Calculated properties

PBEsol gives Sn<sub>5</sub>SiGe<sub>6</sub> (P3m1) ((0001) biaxial strain, ε = -2%) a density of states within about 0.4 eV of the Fermi level of 0.102 states/eV per atom, an energy relative to the unstrained cell of 9.372 meV/atom and a mean in-plane stress, positive in tension of -2.728 GPa. r2SCAN+D3(BJ) predicts that Ti<sub>3</sub>ZrS<sub>3</sub>Se<sub>5</sub> (Cm) has a density of states within about 0.4 eV of the Fermi level of 0.234 states/eV per atom. BEEF-vdW gives HfTiNi<sub>2</sub>Cu<sub>2</sub>In<sub>2</sub> (P-4m2) (P-4m2 ordering, 100% unlike pairs) a density of states within about 0.4 eV of the Fermi level of 0.509 states/eV per atom. HSE06 gives ScZr<sub>2</sub>NbC<sub>4</sub> (Imma) a density of states within about 0.4 eV of the Fermi level of 0.132 states/eV per atom. PBEsol gives RhIn<sub>3</sub> (Pnma) (at 4 GPa) a density of states within about 0.4 eV of the Fermi level of 0.392 states/eV per atom and an enthalpy relative to the P42/mnm structure of -21.09 meV/atom. PBEsol gives Hf<sub>7</sub>Ga<sub>2</sub>O<sub>6</sub> (C2/m) a density of states within about 0.4 eV of the Fermi level of 0.289 states/eV per atom. HSE06 predicts that Mn<sub>2</sub>Hf<sub>2</sub>CSi<sub>2</sub> (I4/mmm) (spin-restricted) has a density of states within about 0.4 eV of the Fermi level of 0.473 states/eV per atom. PBEsol gives CmPd<sub>3</sub> (Pm-3m) (uniaxial strain ∥ [110]: +3%) a density of states within about 0.4 eV of the Fermi level of 0.590 states/eV per atom, a largest spin moment on one atom of 6.611 μB, an energy relative to the unstrained cell of 6.718 meV/atom and a uniaxial stress, positive in tension of 4.030 GPa. OFR2 predicts that La<sub>4</sub>BiS<sub>7</sub> (P-4m2) (at 1 GPa) has a density of states within about 0.4 eV of the Fermi level of 0.218 states/eV per atom. PBEsol gives MnFe<sub>2</sub>Si (P4<sub>2</sub>/mmc) a density of states within about 0.4 eV of the Fermi level of 0.898 states/eV per atom, a spin polarisation near the Fermi level of 74.08 %, a largest spin moment on one atom of 2.492 μB and an energy relative to the Fm-3m order of 86.04 meV/atom. HSE06 gives Ba<sub>4</sub>TeSI<sub>2</sub> (Cmmm) a density of states within about 0.4 eV of the Fermi level of 0.358 states/eV per atom. MS-PBEl predicts that barium chromate(V) (R-3m) (remark: doubtful: the cell's symmetry or starting geometry may have kept it from a lower structure) has a density of states within about 0.4 eV of the Fermi level of 0.397 states/eV per atom, a spin polarisation near the Fermi level of 100 % and a largest spin moment on one atom of 0.942 μB.